Calculated properties

Q: What does HSE06 on r2SCAN geometries give for an O atom (bonded to 4 Zn at 1.90 to 2.05 Å) in amorphous mixed oxide of indium, gallium and zinc in the atomic proportions 1:1:4 (non-defective cell, melt-quench realization 3) (remark: such values missed their lab check; a learned potential made the glass)?
A: The quadrupole coupling C_Q of ¹⁷O is 2.78 MHz.

Task: estimate the HSE06 on r2SCAN geometries result for an O atom (bonded to 2 Ga and 1 Zn; to 2 Ga and 2 Zn without the defect; 2.74 Å from the defect) at an O vacancy holding two H (charge 0; as two H on metals; the missing O was bonded to 1 In and 2 Ga; nearest metals Ga at 2.0 Å, Ga at 2.0 Å, In at 2.4 Å, Zn at 2.9 Å and Zn at 3.0 Å) in InGaZnO$_{4}$ in the amorphous phase (remark: such values missed their lab check; a learned potential made the glass).
Answer: quadrupole coupling C_Q of ¹⁷O 3.68 MHz

Q: What does r2SCAN with semicore states give for an O atom (bonded to 3 Ga at 1.88 to 1.95 Å) (the higher in coupling of 2 such) in amorphous oxide of In and Ga in the atomic ratio 1:5 (non-defective cell, melt-quench realization 2) (remark: such values missed their lab check; a learned potential made the glass)?
A: The quadrupole coupling C_Q of ¹⁷O is 4.65 MHz.

Q: What does HSE06 on r2SCAN geometries give for an O atom (neighbours Ga at 1.87 Å (which has 4 O), In at 2.09 Å (6 O), Zn at 2.12 Å (4 O), In at 2.29 Å (6 O); 3.66 Å from the defect) at interstitial H (charge -1; as H on metal; nearest metals Ga at 1.6 Å, Zn at 2.1 Å, Ga at 2.6 Å, Zn at 2.7 Å and Ga at 3.1 Å) in amorphous mixed oxide of indium, gallium and zinc in the atomic proportions 1:1:2 (remark: such values missed their lab check; a learned potential made the glass; usually not the lowest form at this charge)?
A: The quadrupole coupling C_Q of ¹⁷O is 2.63 MHz and the field-gradient asymmetry η is 0.74.

Task: estimate the HSE06 on r2SCAN geometries result for an O atom (bonded to 1 In, 1 Ga and 1 Zn at 1.92 to 2.16 Å) in amorphous mixed oxide of indium, gallium and zinc in the atomic proportions 1:2:1 (non-defective cell, melt-quench realization 1) (remark: such values missed their lab check; a learned potential made the glass).
Answer: quadrupole coupling C_Q of ¹⁷O 5.43 MHz

Q: What does r2SCAN with semicore states give for an O atom (bonded to 1 In, 1 Ga and 1 Zn at 1.84 to 2.16 Å) in amorphous In-Ga-Zn oxide (In:Ga:Zn = 4:2:3) (defect-free, quenched sample 3) (remark: such values missed their lab check; a learned potential made the glass)?
A: The quadrupole coupling C_Q of ¹⁷O is 5.09 MHz.

Q: What does r2SCAN give for an O atom (bonded to 1 In and 2 Zn; to 1 In, 1 Ga and 2 Zn without the defect; 3.90 Å from the defect) at an O vacancy (charge +2; the missing O was bonded to 2 In and 1 Zn; nearest metals In at 2.1 Å, In at 2.4 Å, Zn at 2.7 Å, Ga at 3.1 Å and Zn at 3.4 Å) in amorphous mixed oxide of indium, gallium and zinc in the atomic proportions 2:1:2 (remark: such values missed their lab check; a learned potential made the glass)?
A: The quadrupole coupling C_Q of ¹⁷O is 3.18 MHz and the field-gradient asymmetry η is 0.61.

Q: What does HSE06 on r2SCAN geometries give for an O atom (bonded to 4 In; 2.73 Å from the defect) at an O vacancy holding one H (charge -1; as H on metal; the missing O was bonded to 3 In and 1 Zn; nearest metals Zn at 1.8 Å, In at 2.2 Å, In at 2.7 Å, In at 2.8 Å and In at 3.4 Å) in amorphous mixed oxide of indium, gallium and zinc in the atomic proportions 2:1:1 (remark: such values missed their lab check; a learned potential made the glass; it may ionize in a larger cell; metals trap two of the electrons, and in HSE06 such forms are almost never as stable as charge +1)?
A: The quadrupole coupling C_Q of ¹⁷O is 4.60 MHz.

Task: estimate the r2SCAN result for an O atom (bonded to 1 In and 2 Ga at 1.85 to 2.15 Å) in amorphous oxide of In and Ga in the atomic ratio 1:1 (non-defective cell, melt-quench realization 3) (remark: such values missed their lab check; a learned potential made the glass).
Answer: quadrupole coupling C_Q of ¹⁷O 4.08 MHz and field-gradient asymmetry η 0.17

Q: What does HSE06 on r2SCAN geometries give for an O atom (bonded to 1 In and 3 Zn at 1.95 to 2.20 Å) in amorphous oxide of In and Zn in the atomic ratio 1:1 (non-defective cell, melt-quench realization 2) (remark: such values missed their lab check; a learned potential made the glass; the sign means little, as η is near 1)?
A: The quadrupole coupling C_Q of ¹⁷O is -1.51 MHz.

Q: What does HSE06 on r2SCAN geometries give for an O atom (bonded to 1 In, 1 Ga and 2 Zn; 3.70 Å from the defect) at interstitial H (charge -1; as a hydroxyl; nearest metals Zn at 2.5 Å, In at 2.7 Å, Ga at 2.8 Å, In at 2.8 Å and In at 3.0 Å) in amorphous mixed oxide of indium, gallium and zinc in the atomic proportions 1:3:2 (remark: such values missed their lab check; a learned potential made the glass; metals trap two of the electrons, and in HSE06 such forms are almost never as stable as charge +1; includes a lasting rearrangement of the glass)?
A: The quadrupole coupling C_Q of ¹⁷O is -3.45 MHz.

Task: estimate the LAK on r2SCAN geometries result for an O atom (bonded to 1 In and 2 Ga; 2.80 Å from the defect) at interstitial H (charge -1; as H on metal; nearest metals Zn at 1.8 Å, In at 1.8 Å, Ga at 2.5 Å, Ga at 3.1 Å and In at 3.2 Å) in amorphous In-Ga-Zn oxide (In:Ga:Zn = 2:2:1) (remark: such values missed their lab check; a learned potential made the glass; usually not the lowest form at this charge).
Answer: quadrupole coupling C_Q of ¹⁷O 5.33 MHz